DFT results

Q: What does r²SCAN give for interstitial H near the a-ZrO2/a-Al2O3 interface (depth of 1.4 Å in amorphous Al2O3 from interface 2, 1 O neighbor(s) in charge state +1, 1 Zr neighbor(s) in charge state -1) (remark: one site in one model; shallow levels aren't counted; includes a wider rearrangement of the stack; its depth differs with its charge)?
A: The preferred charge state for a Fermi level at the valence band top of amorphous ZrO2 is 1 e and the stable charge state at the CBM of amorphous ZrO2 is -1 e.